Calculated properties

Formula; System; Method; Distance from the Rh centre to the nearest ligand C atom [Å]; Longest center-to-ligand Rh–C distance [Å]; C2H4-Rh-Cp angle [degrees]
gaseous RhCp(C2H4)⁺; doublet, cation of: (cyclopentadienyl)(ethylene)rhodium; ωB97X-D3(BJ); 2.133; 2.237; 135